Computed values

According to PBEsol+SOC, hexagonal MoPt5 (P-62m) has a calculated VBM–CBM gap of 0.00 eV.